First-principles data

We ran r²SCAN+rVV10 on amorphous Ga40Sn36Zn24 oxide (remark: a learned potential made the glass; this method failed its lab check; its conductivities tend to be low) and found that its Allen-Feldman thermal conductivity (100 K) is 0.454 W/(m K), its Allen-Feldman thermal conductivity (150 K) is 0.606 W/(m K), its Allen-Feldman thermal conductivity (200 K) is 0.709 W/(m K), its Allen-Feldman thermal conductivity (250 K) is 0.781 W/(m K), its Allen-Feldman thermal conductivity (400 K) is 0.894 W/(m K) and its Allen-Feldman thermal conductivity (500 K) is 0.928 W/(m K). We ran r²SCAN+rVV10 on amorphous Si oxynitride with 13% N (remark: a learned potential made the glass; this method failed its lab check; its conductivities tend to be low) and found that its Allen-Feldman thermal conductivity (600 K) is 1.22 W/(m K). When silicon lanthanum oxide glass (La/(Si+La) = 0.07) is calculated with r²SCAN+rVV10 (remark: a learned potential made the glass; the cells have voids; this method failed its lab check; its conductivities tend to be low), the Allen-Feldman thermal conductivity (100 K) is 0.435 W/(m K), the Allen-Feldman thermal conductivity (150 K) is 0.600 W/(m K), the Allen-Feldman thermal conductivity (200 K) is 0.716 W/(m K), the Allen-Feldman thermal conductivity (250 K) is 0.800 W/(m K), the Allen-Feldman thermal conductivity (400 K) is 0.954 W/(m K) and the Allen-Feldman thermal conductivity (500 K) is 1.01 W/(m K). We ran r²SCAN+rVV10 on amorphous Si75Zr25 oxynitride with 62% N (remark: a learned potential made the glass; this method failed its lab check; its conductivities tend to be low) and found that its Allen-Feldman thermal conductivity (100 K) is 0.405 W/(m K), its Allen-Feldman thermal conductivity (150 K) is 0.607 W/(m K), its Allen-Feldman thermal conductivity (200 K) is 0.761 W/(m K), its Allen-Feldman thermal conductivity (250 K) is 0.878 W/(m K), its Allen-Feldman thermal conductivity (400 K) is 1.09 W/(m K) and its Allen-Feldman thermal conductivity (500 K) is 1.16 W/(m K). When a-Sn0.51Ge0.29W0.2O2.2 is calculated with r²SCAN+rVV10 (remark: a learned potential made the glass; this method failed its lab check; its conductivities tend to be low), the Allen-Feldman thermal conductivity (100 K) is 0.337 W/(m K), the Allen-Feldman thermal conductivity (150 K) is 0.438 W/(m K), the Allen-Feldman thermal conductivity (200 K) is 0.506 W/(m K), the Allen-Feldman thermal conductivity (250 K) is 0.554 W/(m K), the Allen-Feldman thermal conductivity (400 K) is 0.635 W/(m K) and the Allen-Feldman thermal conductivity (500 K) is 0.662 W/(m K). When a-In0.33Ga0.26Sn0.22Zn0.19O1.515 is calculated with r²SCAN+rVV10 (remark: a learned potential made the glass; this method failed its lab check; its conductivities tend to be low), the Allen-Feldman thermal conductivity (100 K) is 0.444 W/(m K), the Allen-Feldman thermal conductivity (150 K) is 0.583 W/(m K), the Allen-Feldman thermal conductivity (200 K) is 0.679 W/(m K), the Allen-Feldman thermal conductivity (250 K) is 0.744 W/(m K), the Allen-Feldman thermal conductivity (400 K) is 0.846 W/(m K) and the Allen-Feldman thermal conductivity (500 K) is 0.876 W/(m K). We ran r²SCAN+rVV10 on a-SiMgOxNy (Si:Mg = 87:13, O:N = 42:58) (remark: a learned potential made the glass; this method failed its lab check; its conductivities tend to be low) and found that its Allen-Feldman thermal conductivity (100 K) is 0.473 W/(m K), its Allen-Feldman thermal conductivity (150 K) is 0.737 W/(m K), its Allen-Feldman thermal conductivity (200 K) is 0.935 W/(m K), its Allen-Feldman thermal conductivity (250 K) is 1.08 W/(m K), its Allen-Feldman thermal conductivity (400 K) is 1.34 W/(m K) and its Allen-Feldman thermal conductivity (500 K) is 1.44 W/(m K). We ran r²SCAN+rVV10 on a-As37Ga23S40 (remark: a learned potential made the glass; this method failed its lab check; its conductivities tend to be low) and found that its Allen-Feldman thermal conductivity (600 K) is 0.223 W/(m K). When a-Al0.51Hf0.26Y0.23O1.63 is calculated with r²SCAN+rVV10 (remark: a learned potential made the glass; this method failed its lab check; its conductivities tend to be low), the Allen-Feldman thermal conductivity (100 K) is 0.397 W/(m K), the Allen-Feldman thermal conductivity (150 K) is 0.575 W/(m K), the Allen-Feldman thermal conductivity (200 K) is 0.711 W/(m K), the Allen-Feldman thermal conductivity (250 K) is 0.813 W/(m K), the Allen-Feldman thermal conductivity (400 K) is 0.983 W/(m K) and the Allen-Feldman thermal conductivity (500 K) is 1.04 W/(m K). When a-Zn0.69W0.17Ga0.14O1.41 is calculated with r²SCAN+rVV10 (remark: a learned potential made the glass; this method failed its lab check; its conductivities tend to be low), the Allen-Feldman thermal conductivity (100 K) is 0.392 W/(m K), the Allen-Feldman thermal conductivity (150 K) is 0.496 W/(m K), the Allen-Feldman thermal conductivity (200 K) is 0.563 W/(m K), the Allen-Feldman thermal conductivity (250 K) is 0.609 W/(m K), the Allen-Feldman thermal conductivity (400 K) is 0.680 W/(m K) and the Allen-Feldman thermal conductivity (500 K) is 0.703 W/(m K). We ran r²SCAN+rVV10 on a-Si0.5Al0.29Hf0.21O1.855 (remark: a learned potential made the glass; this method failed its lab check; its conductivities tend to be low) and found that its Allen-Feldman thermal conductivity (100 K) is 0.353 W/(m K), its Allen-Feldman thermal conductivity (150 K) is 0.498 W/(m K), its Allen-Feldman thermal conductivity (200 K) is 0.606 W/(m K), its Allen-Feldman thermal conductivity (250 K) is 0.686 W/(m K), its Allen-Feldman thermal conductivity (400 K) is 0.831 W/(m K) and its Allen-Feldman thermal conductivity (500 K) is 0.883 W/(m K). When amorphous Si62Al20B12P6 oxide is calculated with r²SCAN+rVV10 (remark: a learned potential made the glass; this method failed its lab check; its conductivities tend to be low), the Allen-Feldman thermal conductivity (100 K) is 0.432 W/(m K), the Allen-Feldman thermal conductivity (150 K) is 0.603 W/(m K), the Allen-Feldman thermal conductivity (200 K) is 0.723 W/(m K), the Allen-Feldman thermal conductivity (250 K) is 0.810 W/(m K), the Allen-Feldman thermal conductivity (400 K) is 0.967 W/(m K) and the Allen-Feldman thermal conductivity (500 K) is 1.02 W/(m K).